First-principles data

compound	method	remark	thermodynamic threshold (T = 0 K) [eV]
Zn(SH)⁻ formation by electron attachment to gas-phase ZnH(SH) with loss of a neutral hydrogen atom	ωB97M-V//ωB97X-D3(BJ)	not checked against measurements	1.61